| formula | space group | case | experimental value | theory | result |
|---|---|---|---|---|---|
| GaMn₄LiAs₄ | No. 121 | - | - | DFT-r2SCAN | magnetic moment per atom 0.00 μB/atom |
| Cd₂BiRbSe₄ | No. 164 | - | - | DFT-r2SCAN | V/N 30.7 Å³ per atom |
| In₃Rb₂Sb₃Te | No. 8 | - | - | DFT-HSE06 | calculated electronic band gap 1.11 eV |
| CoPbF₈ | No. 148 | - | - | DFT-r2SCAN | E_form -1.85 eV/atom |
| Li2MnWO6 | R3 | - | - | r2SCAN+U | calculated density 6.13 g/cm^3; energy relative to competing phases 46 meV per atom |
| Cl₂·H₂O | No. 4 | - | - | r2SCAN+D4 | E_form -0.68 eV/atom |
| Cs2MoCl4 | P4/mmm | - | - | DFT-HSE06 | E_form -1.56 eV/atom |
| ScMnO₃ | No. 148 | - | ScMnO3 (hexagonal, LuMnO3 type, P63cm): density 4.48 g/cm³ (X-ray) | r2SCAN+U | calculated density 4.43 g/cm^3 |
| K2ReI6 | P21/c | - | - | r2SCAN+rVV10 | E_form -0.80 eV/atom |
| LaNa₃O₃ | No. 162 | - | - | DFT-r2SCAN | calculated smallest direct band-gap energy Eg,dir 3.38 eV |
| Cs2RbBr3 | P4/mmm | - | - | r2SCAN+rVV10 | E_form -2.03 eV/atom |
| Nb₂CaN₂ | No. 166 | - | - | DFT-r2SCAN | V/N 13.6 Å³ per atom |
| MnTc₂Ti | No. 225 | - | - | DFT-r2SCAN | E_form -0.22 eV/atom |
| Ta₃AlO₈ | No. 65 | - | - | DFT-r2SCAN | calculated electronic band gap 0.45 eV |
| Mn2CoNiAs2 | P-4m2 | - | - | DFT-r2SCAN | calculated electronic band gap 0.00 eV |
| VCsOF₃ | No. 100 | - | - | DFT-r2SCAN | calculated electronic band gap 2.14 eV |
| SnPbSeS | No. 26 | - | - | DFT-HSE06 | calculated electronic band gap 0.85 eV |
| NiCo₄Th | No. 187 | - | - | DFT-r2SCAN | max. atomic moment 1.72 μB; μ_0M_s 0.79 T; magnitude of the spin polarization at the Fermi level 72 %; energy gain of the FM state over the most stable alternative spin configuration 26 meV per magnetic atom |
| Pb₁₁Cd₄Na₅ | No. 123 | - | - | DFT-r2SCAN | V/N 27.4 Å³ per atom |
| NiBa₃O₅ | No. 140 | - | - | DFT-r2SCAN | V/N 17.0 Å³ per atom |
| BaNi2F6 | Pnma | - | - | r2SCAN+U | max. atomic moment 1.74 μB; μ_0M_s 0.00 T; energy gain of the FM state over the most stable alternative spin configuration -27 meV per magnetic atom |
| phosphorus sesquisulfide | No. 160 | - | P4S3 (Pnma): formation enthalpy -53.5 kcal/mol (298 K) | r2SCAN+rVV10 | E_form -0.15 eV/atom |
| FGT | No. 194 | - | - | DFT-PBE | E_form -0.12 eV/atom |
| Fe₂KP₂ | No. 139 | no spin | - | r2SCAN+rVV10 | calculated density 4.03 g/cm^3; cohesive energy (E_coh) 3.97 eV/atom; total density of states (TDOS) at EF 0.69 per eV per atom |